Calculated properties

Within PET-MAD-S 1.6 (machine-learned potential), BaHfSe3 in I4/mcm is found to have a bulk modulus K of 64 GPa. Within AM05+SOC, GaMnNb in No. 107 (remark: doubtful) is found to have a magnetization M of 0.03 Bohr magnetons per atom.